Computed values

Task: estimate the SevenNet-0 (machine-learned potential) result for the (100) surface of Sr2Sb2Te in I4/mmm (4.3 Å film).
Answer: surface energy σ 0.2 J m-2

Task: estimate the PBEsol result for the (001) surface of CaV2O6 in C2/c (5.6 Å film).
Answer: E_vac − E_CBM 5.5 eV

Task: estimate the SevenNet-l3i5 (machine-learned potential) result for Fe2 Nb12 Pd1 Ru1 in Fm3̄.
Answer: mixing energy relative to Nb₆FeRu and Nb₆FePd in the Pm3̄ structure -2.918 meV atom⁻¹

Task: estimate the r2SCAN result for the (110) surface of Ba1 Sr3 Zn2 in P4mm (d_slab = 8.3 Å) (remark: doubtful).
Answer: density of states within about 0.2 eV of the Fermi energy 1.024 states/eV per atom

Q: What does GAM give for a neutral Se vacancy (site 4 of 4) in Pb7SSe4Te2 in I4mm (28-atom cell)?
A: The total spin moment m_s of the cell is 0.000 Bohr magnetons and the highest spin magnetic moment among all atomic sites is 0.000 Bohr magnetons.

Q: What does DD-RSH-CAM give for Pt incorporated on the Ir sublattice (Pt_Ir) in arsenopyrite-type iridium dinitride (1 of 12 replaced)?
A: The calculated width of the largest electronic gap close to E_F is 0.657 eV, the calculated E_LUMO − E_HOMO is 0.657 eV, the total spin moment m_s of the cell is 1 Bohr magnetons and the highest spin magnetic moment among all atomic sites is 0.371 Bohr magnetons.

Task: estimate the r2SCAN result for the (010) surface of lithium azide (LiN₃) in C2/m (d_slab = 8.2 Å).
Answer: valence band maximum below the vacuum level 6.0 eV

Q: What does PBEsol give for the (112̄0) surface of Ag6 Al1 In1 in R3̄ (d_slab = 11.5 Å)?
A: The surface energy σ is 1.0 J m-2.

Task: estimate the HSE06 result for the (100) surface of CsKPdH4 in I-4m2 (12.1 Å film).
Answer: calculated band gap E_g 3.8 eV

Task: estimate the vdW-DF2 result for a neutral Cu-site vacancy (V_Cu) in a sheet of Cl6 Cu2 Sn1 (supercell size: 36 atoms) (remark: doubtful).
Answer: vacuum work function 6.5 eV

Task: estimate the rVV10 result for a neutral Te vacancy (site 3 of 4) in Mo3VSe4Te4 in P3m1 (36-atom cell, from the pure elements).
Answer: energy of formation 2.3 eV

Q: What does r2SCAN give for a neutral O interstitial in In6PAs5 in R3 (24-atom cell)?
A: The largest displacement of a host atom is 0.648 angstrom.

Task: estimate the r2SCAN result for a neutral W vacancy (site 1 of 3) in TaNbW6 in P4/mmm (32-atom cell).
Answer: density of states within about 0.4 eV of the Fermi energy 0.567 states/eV per atom

Task: estimate the HSE06 result for Al2 As3 Ga6 P4 Sb1 in Cm.
Answer: calculated band gap E_g 1.3 eV

Task: estimate the HISS result for a (10-10) film of triberyllium dinitride (~7 Å thick, outermost Be replaced by Mg).
Answer: calculated direct band gap 2.123 eV

Task: estimate the MACE-MPA-0 (machine-learned potential) result for the (110) surface of Au1 Cu2 in I4/mmm (d_slab = 6.5 Å).
Answer: surface energy σ 0.9 J m-2

Q: What does r2SCAN give for N2 Y3 in R3̄m?
A: The density of states within about 0.2 eV of the Fermi energy is 0.582 states/eV per atom.

Task: estimate the LDA result for a neutral Ni vacancy (6-fold site) in FeNi3P2 in C2/c (24-atom cell).
Answer: density of states within about 0.4 eV of the Fermi energy 0.504 states/eV per atom

Q: What does PBEsol give for the (101̄1) surface of Au1 In4 Ni2 in R3̄m (d_slab = 7.2 Å)?
A: The surface energy σ is 0.9 J m-2.

Q: What does PBEsol give for a (100) film of Hf2IrCo2 (about 10 Å thick (on the ordered crystal's own axes), with Ni for the outermost Co)?
A: The nearest-neighbor distance averaged over all atoms is 2.448 angstrom, the distance between the outermost atomic planes is 8.456 angstrom and the distance from a substituted site to the nearest host atom in the film is 2.329 angstrom.

Task: estimate the r²SCAN+D3(BJ)-ATM result for a neutral Rh-on-Nb antisite (Rh_Nb) (site 1 of 7) in Nb13 Rh3 in Amm2 (32-atom host supercell, Nb-rich regime) (remark: doubtful: it includes the strain energy of another functional's geometry).
Answer: energy of formation 0.6 eV

Task: estimate the r2SCAN result for Mn incorporated on the Co sublattice (Mn_Co) (site 3 of 5) in Co5 Ni4 Ru1 in Pm (with 20% manganese).
Answer: lattice constant a 4.326 angstrom, b 4.104 angstrom, c 6.712 angstrom, doped-site bond distance d_avg, averaged over the 12 nearest neighbours 2.536 angstrom and change in cell volume per atom 2.424 %

Q: What does HSEsol give for the (010) surface of La3 Ni1 Pt2 Sn2 Zn1 in Amm2 (d_slab = 12.9 Å)?
A: The calculated band gap E_g is 0.0 eV.

Task: estimate the optPBE-vdW result for the (0001) surface of CmCl₃ in P6₃/m (d_slab = 8.2 Å).
Answer: E_vac − E_CBM 4.5 eV

Task: estimate the PBEsol result for As substituting for Si in Pt5AgSi in P4/mmm (1 in 4).
Answer: energy of substitution 1.5 eV

Task: estimate the r2SCAN result for a neutral As vacancy (site 1 of 2) in Sc4As2SeS in P2/m (32-atom cell, from the pure elements).
Answer: energy of formation 3.8 eV

Task: estimate the HSE06 result for Al1 Ba2 Li1 S4 in P2₁/m.
Answer: smallest interatomic separation 2.241 angstrom

Q: What does r2SCAN give for Co4 Cu2 Ni1 in R3m?
A: The formation energy is 0.1 eV/atom.

Q: What does r²SCAN+D3(BJ) give for Ge incorporated on the Ga sublattice (Ge_Ga) in Ga1 Mg2 N4 P1 in Pmn2₁ (1 of 4 replaced)?
A: The total spin moment m_s of the cell is 1 Bohr magnetons and the highest spin magnetic moment among all atomic sites is 0.164 Bohr magnetons.

Task: estimate the r2SCAN result for a neutral Ag-on-Cu antisite (Ag_Cu) in Ag1 Cu4 Gd1 in F4̄3m (supercell size: 24 atoms).
Answer: density of states within about 0.4 eV of the Fermi energy 0.454 states/eV per atom, degree of spin polarisation around E_F -7.50 %, total spin moment m_s of the cell 29.69 Bohr magnetons and highest spin magnetic moment among all atomic sites 7.128 Bohr magnetons

Q: What does PBEsol+SOC give for Be incorporated on the C sublattice (Be_C) in C2 N4 Si1 in Pn3̄m (1 of 16 replaced)?
A: The total spin moment m_s of the cell is 2 Bohr magnetons, the highest spin magnetic moment among all atomic sites is 0.548 Bohr magnetons and the largest orbital moment magnitude on any atom is 0.000 Bohr magnetons.

Q: What does r²SCAN+D4 give for Cu1 In3 in P2₁/m?
A: The density of states within about 0.2 eV of the Fermi energy is 0.348 states/eV per atom.